Computed values

We ran DFT (r2SCAN) on an In$_{Sn}$ center (4-fold site) in tin(IV) nitride (I4$_1$/amd, #141) (on 1 of 12 sublattice sites) and found that its lattice constant a is 6.407 Å, its lattice constant c is 9.085 Å, its mean distance from the doped site to its 4 nearest neighbours is 2.155 Å and its change in volume per atom is 0.785 %.